orthorhombic lithium tetrahydroborate
functional: vdW-DF-cx
lattice parameter along the a axis: 7.167 Å
lattice constant b: 4.375 Å
c-axis length: 6.606 Å